First-principles data

Calculations on Ti at the Mg position (TiMg) in B1 magnesium oxide (charge +1, 1 unpaired electron, no free-carrier scattering) with PBEsol (partly with r2SCAN force constants) + T-matrix and Boltzmann transport (remark: the same calculation in r2SCAN missed its lab check on dopants that give free carriers; the defect's scattering is probably a little low; leaves out scattering by the defect's spin or reorientation; sensitive to a small gap between the defect's levels) yield a threshold defect concentration (lowering the lattice thermal conductivity at 300 K by 10%) of 8.1e+19 cm⁻³. Calculations on SiH₂Cl₂* dissociation into SiH₂Cl* and Cl* on Si-terminated NbSi₂(10-12) with 6.5 preadsorbed Br atoms per nm² (1.53 nm² cell) with r2SCAN+rVV10//rev-vdW-DF2 (remark: the same calculation in rev-vdW-DF2 missed its lab check on clean surfaces' barriers; the surface itself rearranges; the layer rearranges into a higher form than its reference, and a lower one may exist; only an estimate, as no saddle converged) yield a reverse activation barrier from the separately adsorbed products of 0.83 eV and an energy of the transition state relative to the gas-phase reactant of 1.02 eV. Calculations on a vacancy on the Ga site near the interface of HfO₂ and GaAs (110) (7.1 Å into the GaAs from interface 2, the lower (110) face of GaAs against HfO2, at a site bonded to 4 As) with HISS (remark: one site in one model; the defect moves or rebonds away from this site; the same calculation in HSE06 missed its lab check) yield an effective correlation energy U (charge +2) of -0.53 eV, an effective correlation energy U (charge +1) of 1.08 eV, an effective correlation energy U (charge 0) of -1.02 eV and an effective correlation energy U (charge -1) of 0.51 eV. With LAK on r2SCAN geometries, we obtain for an O atom (bonded to 2 In, 1 Ga and 1 Zn; 3.35 Å from the defect) at interstitial H (charge +1; as a hydroxyl; nearest metals In at 2.4 Å, In at 2.6 Å, Ga at 3.0 Å, In at 3.1 Å and In at 3.3 Å) in amorphous In-Ga-Zn oxide (In:Ga:Zn = 3:2:1) (remark: such values missed their lab check; a learned potential made the glass) a quadrupole coupling C_Q of ¹⁷O of -2.86 MHz. Calculations on Ga on As's site near the interface of pseudomorphic In0.5Ga0.5As on InP(001) (1.0 Å into the In0.5Ga0.5As from interface 1, at a site bonded to 1 Ga + 3 In, Fermi level at the VBM of In0.5Ga0.5As, against α-Ga and grey As) with r²SCAN (remark: one site in one model; not converged with the cell's size; not checked against measurements) yield a formation energy (charge +1) of 2.24 eV and a formation energy (charge 0) of 2.04 eV. With PBEsol, we obtain for an isolated Co adatom on Cu(100) with 25% Ru in the top layer (remark: the added element's arrangement is assumed) a distance to the nearest Cu atom (at the easiest hop's saddle) of 2.19 Å, a height above the clean surface's outermost atom (at the easiest hop's saddle) of 1.54 Å, a Bader charge (at the easiest hop's saddle) of 0.17 e and a magnitude of its Hirshfeld spin moment (at the easiest hop's saddle) of 2.08 μB. Calculations on gaseous SiH2(nBu) (name: butyldihydridosilicon) with binary-encounter-Bethe (BEB) theory on G0W0 levels//ωB97X-D3(BJ) (remark: not checked against measurements) yield an electron-impact ionization rate coefficient (Maxwellian electrons, kT = 2 eV) of 5.2e-16 m³/s, an electron-impact ionization rate coefficient (Maxwellian electrons, kT = 3 eV) of 3.8e-15 m³/s, an electron-impact ionization rate coefficient (Maxwellian electrons, kT = 5 eV) of 2.4e-14 m³/s and an electron-impact ionization rate coefficient (Maxwellian electrons, kT = 10 eV) of 1.2e-13 m³/s. With DD-RSH-CAM, we obtain for a Ni interstitial defect (Niᵢ) in ordered Ga₀.₂₅Al₀.₇₅P (P-43m, cubic) (an ordered alloy) a distance from the Ni atom to its nearest neighbour, P (charge +2) of 2.38 Å and a distance from the Ni atom to its nearest neighbour, P (charge +1) of 2.37 Å. With PBEsol, we obtain for a F adatom on Nb(110) (remark: not checked against measurements) an adsorption energy from the free atom (negative if bound) of -5.984 eV. With ωB97X-D3(BJ), we obtain for gaseous Co(NH2)(cod)⁻ (doublet, anion of: amido(1,5-cyclooctadiene)cobalt) a zero-point energy of 5.537 eV. Calculations on an O atom (bonded to 2 In and 1 Ga; 2.79 Å from the defect) at an O vacancy (charge 0; the missing O was bonded to 2 Ga and 1 Zn; nearest metals Ga at 1.5 Å, Zn at 1.8 Å, In at 2.5 Å, Ga at 3.0 Å and Zn at 3.2 Å) in a-In–Ga–Zn–O with cation ratio In:Ga:Zn = 2:3:1 with HSE06 on r2SCAN geometries (remark: such values missed their lab check; a learned potential made the glass) yield a quadrupole coupling C_Q of ¹⁷O of 6.57 MHz. Calculations on a lone manganese (Mn) atom on free-standing pristine monolayer 1H-WSe₂, lattice stretched 4% in both in-plane directions (at the transition state for passing through) with r2SCAN+rVV10 yield a deformation energy of the sheet of 2.79 eV. Calculations on the etch step CH2F2(g) → CH2 (on 2 O) + 2 F (each on 1 Ti), with the surface's Ti-O and Ti-O parted (CH2F2 breaking its C-F bond) on adsorbate-free anatase TiO₂(001) (1.28 nm² cell) with r2SCAN+rVV10 (remark: not checked against measurements; the surface is metastable, as it has a lower form) yield an adsorption energy before reaction (negative if bound) of -0.73 eV and a reaction energy (from the separated reactants to the product) of -4.45 eV. Calculations on Cd diffusion via vacancies in RhAl (rhodium aluminide) (Pm-3m, cubic) (on Al's site, paired with a vacancy of Al) with PBEsol on r2SCAN geometries (remark: not checked against measurements; activation energies built on it missed their lab check) yield a migration barrier (in all three dimensions) of 2.20 eV and a top of the highest hop in which the guest moves (above the lowest guest-vacancy pair) of 2.20 eV. Calculations on a surface Si atom (bonded to 2 Si and 4 Ti, and to O of the adsorbate; 0.1 Å below the adsorbate-free surface's top heavy atom) beside reacted SO2 (split into 2 × O (on Si and Ti) and S (on Si and Ti)) on bare TiSi₂ (001) substrate (C54 phase) (coverage 0.64 per nm²) with r2SCAN on r2SCAN+rVV10 geometries (remark: the thin slab distorts; the surface is metastable, as it has a lower form; other products may be lower) yield a Bader charge of Si (ground state) of 0.19 e and a Bader charge of Si (with the core hole, counting its charge) of -0.41 e. Calculations on the reaction GaCl3(g) + H* → GaCl2* + HCl(g) (exchange with a surface group; the molecule's Cl atom bonds to the surface group's H atom, and the rest of the molecule stays on the surface) at a surface N atom on H/InN(000-1) (H on three top atoms in four, 1.30 nm² cell) with r2SCAN+rVV10 yield a zero-point correction to the adsorption energy before reaction of 0.03 eV and a zero-point correction to the reaction energy (from the separated reactants to the separated products) of -0.13 eV.